First-principles data

M08-HX predicts that InKS₂ (C2) has a computed E_g of 4.7 eV.
r2SCAN+rVV10 predicts that CdSn₂GeSeSTe₂ (Pm) (2/2 superlattice) has a ρ_calc of 6.005 g/cm^3, an average nearest-neighbor distance of 2.741 angstrom, a unit cell dimension a of 4.411 angstrom, a lattice constant b of 4.186 angstrom, a c of 23.69 angstrom and an interaxial angle β in the conventional cell of 94.37 degrees.
MACE-MPA-0 (machine-learned potential) gives Mn2NiPdAl4 (Pmmm) (1 + 1 superlattice) an incompressibility of 108 GPa.
PBEsol predicts that CaSb₂O₄ (C2/m) has a median optical transition energy E_med of 6.004 eV.